crystal  symmetry  functional  result
K3LiCr2Cl9  P-3m1  r2SCAN+U shifted to the HSE06 gap  ordinary refractive index at 589 nm 1.56; refractive index nc at 589 nm 1.37
PbMn5Br12  C2/m  r2SCAN+U+rVV10 shifted to the HSE06 gap  refractive index at 589 nm normal to the ab plane 2.02; refractive index along the b axis at 589 nm 2.08; RI at 589 nm (along a) 2.08
NbBa₃KO₆  R3̄c  r2SCAN shifted to the HSE06 gap  ordinary refractive index at 589 nm 2.03; refractive index nc at 589 nm 2.00
Cu2HfS3  P21/m  r2SCAN shifted to the HSE06 gap  refractive index along the b axis at 589 nm 3.25; principal refractive index at 589 nm (axis inclined 9° to c) 3.27; refractive index at 589 nm nearly normal to the bc plane 3.32
Li₄Na₂CsB₇O₁₄  P1̄  r2SCAN shifted to the HSE06 gap  refractive index for 589 nm light polarised at an angle of 42° to the b-axis 1.55; refractive index at 589 nm for light polarized at 51° to a 1.57; refractive index at 589 nm for light polarized at 41° to a 1.58
ZnTl₂Rb₂F₆  C2/m  r2SCAN shifted to the HSE06 gap  refractive index along the b axis at 589 nm 1.65; principal refractive index at 589 nm (axis inclined 32° to c) 1.66; refractive index at 589 nm for light polarized at 17° to a 1.67
CaIrF6·2H2O  P21/c  r2SCAN shifted to the HSE06 gap  refractive index at 589 nm normal to the bc plane 1.59; refractive index along the b axis at 589 nm 1.61; refractive index nc at 589 nm 1.63
Li2CdP4O12  Pnma  r2SCAN shifted to the HSE06 gap  RI at 589 nm (along a) 1.62; refractive index along the b axis at 589 nm 1.59; refractive index nc at 589 nm 1.60
ZnCuLaAs₂  P3m1  r2SCAN shifted to the HSE06 gap  ordinary refractive index at 589 nm 4.35; refractive index nc at 589 nm 3.95
PtBaH₄  Immm  r2SCAN shifted to the HSE06 gap+SOC  RI at 589 nm (along a) 2.38; refractive index along the b axis at 589 nm 2.28; refractive index nc at 589 nm 2.17
Al₉Si₂O₁₉B  Cm  r2SCAN shifted to the HSE06 gap  refractive index at 589 nm for light polarized at 40° to a 1.61; principal refractive index at 589 nm (axis inclined 42° to c) 1.62; refractive index along the b axis at 589 nm 1.62
Zr₃Lu₄O₁₂  P1̄  r2SCAN shifted to the HSE06 gap  refractive index for 589 nm light polarised at an angle of 53° to the b-axis 2.02; refractive index at 589 nm for light polarized at 35° to a 2.05; refractive index for 589 nm light polarised at an angle of 37° to the b-axis 2.06